DFT-r2SCAN gives YPt2Si2 (I4/mmm) (no spin) a shear modulus of elasticity of 38 GPa and a Young's modulus of 107 GPa.